Q: What does r²SCAN give for As<sub>3</sub>Cd<sub>2</sub>NSn<sub>2</sub> (C2)?
A: The cell volume per atom is 24.5 Å3/atom.